Simulation summary

[SevenNet-l3i5 (machine-learned potential)] WMoN2 (space group P-3m1), -1.5% biaxial strain in the (0001) plane, other dimensions held: strain energy = 10.58 meV/atom, average in-plane normal stress (+ tensile, − compressive) = -11.34 GPa
[PET-OMAD-S (machine-learned potential)] YTaAg3Ga3 (space group P-4m2), +1.5% biaxial strain in the (110) plane: strain energy = 3.975 meV/atom, average in-plane normal stress (+ tensile, − compressive) = 2.330 GPa
[optB88-vdW] Li3NbS4 (space group P-43m), +2.25% biaxial strain in the (001) plane: strain energy = 2.751 meV/atom, average in-plane normal stress (+ tensile, − compressive) = 0.701 GPa
[PET-OMat-S+D3(BJ) (machine-learned potential)] ScAlO3 (space group C2/m), -2.25% uniaxial strain along [100], other dimensions held: strain energy = 4.297 meV/atom, uniaxial tensile stress (negative in compression) = -5.487 GPa
[Buckingham (force field)] anatase TiO2 (space group I4_1/amd), +1% biaxial strain in the (110) plane: strain energy = 1.408 meV/atom, average in-plane normal stress (+ tensile, − compressive) = 1.982 GPa
[DFT-PBE] 19H-SiC (space group P3m1), +1% biaxial strain in the (10-10) plane, other dimensions held: strain energy = 3.049 meV/atom, average in-plane normal stress (+ tensile, − compressive) = 5.387 GPa
[DFT-PBEsol] Pb2SnTiO6 (space group Amm2), +1% biaxial strain in the (001) plane: strain energy = 1.619 meV/atom, average in-plane normal stress (+ tensile, − compressive) = 2.158 GPa
[PET-OMAD-S (machine-learned potential)] lonsdaleite Si, -0.5% biaxial strain in the (10-10) plane: strain energy = 0.560 meV/atom, average in-plane normal stress (+ tensile, − compressive) = -0.904 GPa
[PET-OMat-S (machine-learned potential)] CsLiSnN2 (space group P-4m2), +1% biaxial strain in the (001) plane: strain energy = 1.476 meV/atom, average in-plane normal stress (+ tensile, − compressive) = 1.166 GPa
[DFT-PBEsol] Te5Se7 (space group P1), +2% biaxial strain in the (001) plane: strain energy = 3.930 meV/atom, average in-plane normal stress (+ tensile, − compressive) = 1.256 GPa
[MEAM (force field)] wurtzite AlN, +2.4% shear strain between [0001] and [1-100]: strain energy = 1.291 meV/atom, shear stress τ = 1.647 GPa
[PBEsol+D3] BeO (space group P42/mnm), -1% biaxial strain in the (001) plane: strain energy = 1.855 meV/atom, average in-plane normal stress (+ tensile, − compressive) = -3.917 GPa